Computed values

Task: estimate the r2SCAN+rVV10//rev-vdW-DF2 result for the reaction Ni(tmeda)(CH3)Cl* → Ni(tmeda)Cl* + CH3* on Ni(111) (tmeda: tetramethylethylenediamine) (remark: this method puts whole depositions too far uphill).
Answer: surface reaction energy ΔE, each adsorbate in its own cell -0.97 eV

Task: estimate the RPBE//rev-vdW-DF2 result for NH3* dissociation to NH2* + H* on CO/Ru(0001) with 9.8 CO species/nm² (supercell area of 1.02 nm²) (remark: not checked against measurements).
Answer: surface reaction energy ΔE, each adsorbate in its own cell 0.60 eV

Q: What does harmonic transition-state theory on r2SCAN+rVV10//rev-vdW-DF2 give for the dissociation of adsorbed AlH(CH3)2 into adsorbed AlH(CH3) and CH3 on the Al/Co-terminated CoAl(110) surface bearing 6.6 Cl atoms per nm² (supercell area of 0.91 nm²) (remark: the same calculation in rev-vdW-DF2 missed its lab check on clean surfaces' barriers; the barrier may be too high, as the path starts above the reactants' lowest state; the slab's lower magnetic state isn't used; further bonds break past the saddle)?
A: The log10 of the rate constant of the forward reaction in s⁻¹ at 200 °C is 8.0, the log10 of the rate constant of the forward reaction in s⁻¹ at 300 °C is 8.6, the log10 of the rate constant of the forward reaction in s⁻¹ at 400 °C is 9.1 and the log10 γ (reaction probability per gas-phase collision with the surface, no blocking by the layer, 300 °C) is 0.0.

Task: estimate the PBEsol ΔSCF on r2SCAN+rVV10 geometries result for an Al atom (in C4H10AlO; bonded to O and C, and to 2 O of the surface) of reacted AlMe2(OiPr) (split into C4H10AlO (on Hf and O) and CH3 (on Hf)) on clean monoclinic HfO2(001) surface (adsorption density 0.95 nm⁻²) (remark: not checked against measurements; the surface is metastable, as it has a lower form; other products may be lower).
Answer: Al 2p3/2 core-level shift relative to Al bonded to O and 2 C in gas-phase AlMe2(OiPr) -0.29 eV

Q: What does RPBE//rev-vdW-DF2 give for the reaction Cu(Me-amd)* + H* → Cu* + HMe-amd* on Al/Cu-terminated θ-CuAl2(101) (HMe-amd: N,N'-dimethylacetamidine, Me-amd: N,N'-dimethylacetamidinate) (remark: this method puts whole depositions too far uphill)?
A: The surface reaction energy ΔE, each adsorbate in its own cell is 0.30 eV.

Q: What does rev-vdW-DF2 give for the band of the bend of OH bonded to Si (the lower in wavenumber of 2 such; 3 modes per cell) at the reacting site before the step O-H* + O-Ru(C5H5)* → (O)2Ru* + CpH (earlier: RuCp2 binds at O-H and loses Cp as CpH) on amorphous SiO2 with 4.1 OH per nm² (1.5 nm² cell) (remark: such values missed their lab check in r2SCAN+rVV10; one small patch, and a learned potential made the glass)?
A: The intensity-weighted ⟨ν̃_harm⟩ is 840 1/cm.

Q: What does RPBE on r2SCAN geometries give for an extra Zr atom in amorphous Ta50N32O18 (relaxed from the largest voids, mean over sites) (remark: not checked against measurements; a learned potential made the glass; an estimate, as the glass settled further at some sites)?
A: The solution energy with respect to elemental bulk Zr is -0.84 eV.

Q: What does r2SCAN-D4//ωB97X-D3(BJ) give for the gas-phase reaction BBr2OCH3 + CH3OH → BBr(OCH3)2 + HBr?
A: The enthalpy change from reactants to products at 298 K is -65.7 kJ mol⁻¹.

Q: What does r2SCAN-D4//ωB97X-D3(BJ) give for the gas-phase silylation reaction ReCl5 + SiHCl3 → Re(SiCl3)Cl4 + HCl (remark: not checked against measurements; strong spin-orbit coupling is left out; an atom bridges the metal and another atom in the product)?
A: The enthalpy change from reactants to products at 298 K is 57.3 kJ mol⁻¹.

Q: What does HSE06 give for a defect pair of titanium replacing magnesium and boron replacing magnesium in B1 magnesium oxide (charge -1, spin 1, about Cs symmetry, nucleus: O with 1 B at 1.35 Å, 4 Mg at 2.02 to 2.26 Å and 1 Ti at 2.28 Å, 2.28 Å from the atom with the most spin)?
A: The smallest-magnitude principal value of the ¹⁷O hyperfine tensor is -3.98 MHz, the oxygen-17 hyperfine interaction tensor eigenvalue with the middle absolute value is -10.1 MHz, the ¹⁷O principal hyperfine coupling constant (largest in magnitude) is -15.8 MHz and the core contribution to the ¹⁷O Fermi contact term is 1.38 MHz.

Task: estimate the r2SCAN+rVV10 result for the reaction In-O + H2 → In-H + H-O of one molecule with one In-O bond in a-In2O3 (attack at In 5-fold coordinated by O, leaving O 3-fold coordinated by In at 100° and 141° to the reacting bond, one 2.05 Å bond chosen for low product energy) (remark: barely checked against measurements; a learned potential made the glass; probably about 0.2 eV too low, to judge by coupled cluster on molecules; the search is unsure in glasses with a metal; reducing the cations instead may be far more favourable; the attacked bond doesn't fully break).
Answer: energy of the transition state with respect to the separated reactants (free molecule and glass) 0.96 eV and transition-state energy above the molecule's lowest state beside the bond 0.22 eV

Task: estimate the HSE06 result for manganese replacing titanium in antiferrodistortive strontium titanate (charge -2, spin 5/2, about Ci symmetry, nucleus: O with 1 Ti at 1.81 Å, 1 Mn at 2.08 Å and 4 Sr at 2.66 to 2.85 Å, 2.08 Å from the atom with the most spin, mean of 6 alike) (remark: some of the distortion may be the host's own).
Answer: ¹⁷O hyperfine coupling (A_xx + A_yy + A_zz)/3 -9.73 MHz, anisotropic part b of the ¹⁷O hyperfine interaction (A∥ = a_iso + 2b) -0.98 MHz, integrated spin magnetization in the atom's Voronoi volume 0.043 electrons, PAW-sphere s spin population of the atom 0.005 electrons and PAW-sphere p spin population of the atom 0.012 electrons

Q: What does rev-vdW-DF2//r2SCAN+rVV10 give for the etch step (*Ge)GeI3 + H(g) → *Ge• + GeHI3(g) (H• breaking the last Ge-Ge back bond) on H/Ge(111) at a coverage of one H on every top-layer Ge atom (cell area 1.25 nm²) (remark: not checked against measurements)?
A: The energy of adsorption before reaction (negative = favourable) is -0.09 eV.

Q: What does rev-vdW-DF2 give for the reaction H2* → 2 H* on Co/Si-terminated CoSi(100) precovered with 8.5 Cl per nm² (1.17 nm² cell) (remark: this method missed its lab check on clean surfaces' barriers; the surface itself rearranges)?
A: The activation barrier relative to the adsorbed reactant is 0.21 eV, the activation energy of the reverse reaction from the separately adsorbed products is 0.29 eV and the transition-state energy relative to that on the clean surface, both referenced to the gas phase is 0.33 eV.

Task: estimate the PBEsol ΔSCF on r2SCAN+rVV10 geometries result for an N atom (bonded to 2 C and Ta; one of 3 alike) of intact adsorbed Ta(NMe2)5 on adsorbate-free cubic-phase TaN(100) with structural distortion (adsorption density 0.65 nm⁻²) (remark: its lab check passed, but had no case like this; the thin slab distorts; the surface is metastable, as it has a lower form; partly dissociated, with a bond stretched by over 18%; the slab is probably too thin, so it may be 0.4 eV off; the hole is probably overscreened in this small cell; a charge-transfer final state, so the main line may lie higher).
Answer: E_B(N 1s) (E_F = 0, calibrated to one experimental line) 398.75 eV and nitrogen 1s core-electron binding energy shift (ΔCEBE) from the same level in the substrate 0.12 eV

Task: estimate the ωB97X-D3(BJ) result for the gas-phase insertion reaction of SiHCl with ScBr3 giving Sc(SiHBrCl)Br2.
Answer: bond length r(Sc–Br) (reactant 1, reacting bond) 2.41 Å, Mayer bond order (MBO) of the reactive Sc–Br bond in the first reactant 1.12 and Hirshfeld charge of Sc in the first reactant 0.59 e

Q: What does RPBE at r2SCAN's lattice give for C on O's site next to Ge on Zr's site in monoclinic ZrO2 [P21/c] (charge +4, at a 3-fold site of O, C1 symmetry, local vibrational mode: the 3rd highest of 3) (remark: its lab check passed, but had no case like this)?
A: The ν_harm is 859 1/cm.

Q: What does TASK on r2SCAN+rVV10 geometries give for 2H-WSe2 (P63/mmc) with O on 2.08% of the Se sites (6.7×10²⁰ cm⁻³) (bulk layered crystal, periodic array of neutral dopants, at the undoped r2SCAN+rVV10 lattice, no spin-orbit coupling) (remark: not checked against measurements)?
A: The shift of the valence band maximum on doping, referenced to the host atomic cores is 0.043 eV, the fraction of spectral weight preserved at the valence band edge is 97 % and the atom-projected weight of O at the valence band edge E_V is 1.3 %.

Q: What does r2SCAN+rVV10//rev-vdW-DF2 give for the reaction Pt(CH3)(CO)* → Pt(CO)* + CH3* on Pt(111) (remark: the same calculation in rev-vdW-DF2 missed its lab check)?
A: The activation barrier relative to the adsorbed reactant is 0.42 eV.

Task: estimate the TASK on r2SCAN geometries result for hexagonal GaN (P63mc) in which Zr substitutes for 1.39% of the Ga (dopant concentration 6.1×10²⁰ cm⁻³) (periodic dopants in the neutral charge state, lattice vectors of the r2SCAN-relaxed undoped host, spin-orbit effects omitted) (remark: the same calculation in HSE06 missed its lab check).
Answer: Burstein–Moss shift of the undoped host at the same electron concentration in the rigid-band approximation 1.070 eV, m*_e,opt of the undoped host in the RBA at matched carrier density 0.363 mₑ and unscreened plasma frequency ħω_p (rigid-band model of the undoped host, same electron density) 1.52 eV

Task: estimate the PBE0-D3(BJ)//ωB97X-D3(BJ) result for the gas-phase dissociative electron attachment e⁻ + PMe2(tBu) → PMe2⁻ + tBu (remark: not checked against measurements).
Answer: 0 K thermochemical threshold energy 2.13 eV

Q: What does r²SCAN give for a defect pair of zirconium replacing aluminum and germanium replacing aluminum in wurtzite aluminum nitride [No. 186] (charge state 0) (remark: such values missed their lab check)?
A: The N 1s XPS binding energy shift from the pristine host (initial-state approximation, one atom 2.0 Å away from the defect center) is -1.17 eV, the N 1s XPS binding energy shift from the pristine host (initial-state approximation, one atom 2.2 Å away from the defect center) is 0.29 eV, the N 1s ΔBE (initial state, defective minus perfect crystal, 2-atom average at 2.6 Å from the defect center) is 0.28 eV, the N 1s ΔBE (initial state, defective minus perfect crystal, 2-atom average at 3.0 Å from the defect center) is 0.59 eV, the N 1s XPS binding energy shift from the pristine host (initial-state approximation, one atom 3.3 Å away from the defect center) is 0.28 eV and the N 1s XPS binding energy shift from the pristine host (initial-state approximation, one atom 3.4 Å away from the defect center) is -0.14 eV.

Q: What does ωB97M-V/C-PCM//B3LYP-D4 give for the aqueous cleavage of the Si-N bond of Si(NH2)3-N(CH3)SiH3 (a cluster model of SiCN) by water (3 further explicit waters, in pure water, associative path) (remark: this method missed its lab check; in ωB97M-V/SMD it lies below a neighboring minimum, so is no barrier from that side)?
A: The ΔG‡ of TS4 (H transfer) measured from the separated reactants at 25 °C is 42.0 kJ mol⁻¹.

Task: estimate the HSE06+D3(BJ) + transition-state theory with a kT/h prefactor result for an O vacancy near the interface of amorphous SiO2 on monolayer MoS2 (3.2 Å into the amorphous SiO2 from interface 1, total charge 0, reaction: Si-Si + H2O → Si-OH + H-Si) (remark: one path at one site in one model; an end point may not be fully relaxed; may include a change elsewhere in the stack; the reactants have a lower arrangement; not checked against measurements).
Answer: decadic logarithm of the forward rate constant in 1/s, corrected for zero-point energy, at 125 °C 0.0 and decadic logarithm of the forward rate constant in 1/s, corrected for zero-point energy, at 400 °C 5.5

Q: What does r²SCAN give for lanthanum replacing silicon in niobium disilicide [No. 180] (chemical-potential range limited by precipitation of the pure elements or by vacancies forming spontaneously, without other compounds as competing phases) (remark: not checked against measurements)?
A: The defect formation energy of dissolved La, Nb-rich chemical potentials, bulk La reference is 3.68 eV and the defect formation energy of dissolved La, Si-rich chemical potentials, bulk La reference is 4.48 eV.

Q: What does RPBE on r2SCAN geometries give for sodium diffusing by the vacancy mechanism in AlOs [No. 221] (replacing aluminum, with an aluminum-site vacancy as its partner) (remark: the same calculation in r2SCAN missed its lab check; a lower, disordered structure isn't counted)?
A: The activation energy for diffusion with a frozen-in vacancy concentration is 2.60 eV.

Q: What does harmonic transition-state theory on rev-vdW-DF2 give for the conversion of Si2H6* and F* to SiH3SiH2* and HF* on the Si-terminated (210) facet of HfSi (unit cell with b < c < a) (remark: this method missed its lab check on barriers; an adsorbate has partly split; only an estimate, as no saddle converged)?
A: The log10 of the forward rate constant in site⁻¹ s⁻¹ at 200 °C and unit coverages is -2.9, the log10 of the forward rate constant in site⁻¹ s⁻¹ at 300 °C and unit coverages is -0.1, the log10 of the forward rate constant in site⁻¹ s⁻¹ at 400 °C and unit coverages is 1.8 and the 300 °C reverse rate constant per site at unit coverages, log10(k/s⁻¹) is 9.8.

Q: What does PBEsol on rescaled r2SCAN geometries give for Br trapped at a vacancy of N in HfN [Fm-3m] (Br next to 6 Hf and 12 N, including the vacancy's formation, Br taken from Br2 gas, removed N referred to the pure element) (remark: not checked against measurements)?
A: The solution energy E_sol excluding zero-point energy is 7.27 eV and the E_sol incl. r2SCAN ZPE is 7.31 eV.

Task: estimate the G0W0@ωB97X-D3(BJ)//ωB97X-D3(BJ) result for gaseous GeEt3 (name: triethylgermanium) (remark: not checked against measurements).
Answer: negative of the energy of occupied level 7 relative to vacuum, counted from the highest, degenerate levels grouped 13.0 eV, negative of the energy of occupied level 8 relative to vacuum, counted from the highest, degenerate levels grouped 13.6 eV, negative of the energy of occupied level 9 relative to vacuum, counted from the highest, degenerate levels grouped 14.4 eV, negative of the energy of occupied level 10 relative to vacuum, counted from the highest, degenerate levels grouped 14.9 eV, negative of the energy of occupied level 11 relative to vacuum, counted from the highest, degenerate levels grouped 15.4 eV and negative of the energy of occupied level 12 relative to vacuum, counted from the highest, degenerate levels grouped 15.7 eV

Q: What does DD-RSH-CAM give for gold replacing dysprosium in bixbyite dysprosium oxide (24d Wyckoff site with 6 oxygen neighbors, average site–O distance 2.28 Å) (remark: this charge state isn't settled)?
A: The nearest-neighbour Au–O distance, charge state -2 is 2.01 Å, the Δr(Au) from the lattice site, q = -2 is 1.14 Å, the nearest-neighbour Au–O distance, charge state -4 is 2.44 Å and the Δr(Au) from the lattice site, q = -4 is 1.23 Å.

Q: What does RPBE on r2SCAN geometries give for Os solute in N5Ta4 [No. 87] (chemical-potential range limited by precipitation of the pure elements or by vacancies forming spontaneously, without other compounds as competing phases) (remark: not checked against measurements)?
A: The Ta-rich equilibrium activation enthalpy of interstitial diffusion, with its most stable site as the zero of energy is 5.58 eV and the N-rich equilibrium activation enthalpy of interstitial diffusion, with its most stable site as the zero of energy is 5.81 eV.

Task: estimate the optB88-vdW//rev-vdW-DF2 result for the reaction CH2CHCHCH2* + O* → CH2CHCHCH* + OH* on Rh(100) (remark: the same calculation in rev-vdW-DF2 missed its lab check).
Answer: energy barrier measured from the isolated adsorbed reactants 1.22 eV